Task: estimate the BEEF-vdW result for AlCuZr [P6̄2m, #189].
Answer: theoretical band gap 0.00 eV

Task: estimate the HSE06+D3(BJ) result for a 2D slab of PdSe₄Sn [P2/m, #10] (2 layers).
Answer: theoretical band gap 0.92 eV

Task: estimate the BLYP result for Cu₇Pd₂Sn₃ [Imm2, #44].
Answer: theoretical band gap 0.00 eV

Q: What does HISS give for ordered In₀.₆Ga₀.₄P₀.₆Sb₀.₄ [Cm, #8]?
A: The theoretical band gap is 1.00 eV.